formula	space group	case	method	formation energy [eV/atom]
GeBiSbTe4	R3m	sheet, 1 layer	optB88-vdW	-0.09